DFT results

According to N12, Sr₂ZnSb₂ in Ibam has a calculated occupied-unoccupied gap of 0.000 eV.

According to DFT-r2SCAN, H substituting for O (next to 2 V) in HfV2O7 in Pa-3 (1 in 28) has a M_tot per cell of 1 Bohr magnetons and a maximum spin magnetic moment on a single atom of 0.391 Bohr magnetons.

According to HSE12s, the (010) surface of TaW₂Mo₄ in Cm (thickness t = 7.9 Å) (remark: doubtful: it includes the strain energy of another functional's geometry) has a surface energy per unit area of 4.01 J m⁻².

According to BEEF-vdW, a free-standing 2D crystal of HfPtSe₂Te₂ in Cm (number of layers: 1) (remark: doubtful) has a valence band maximum below the vacuum level of 5.16 eV.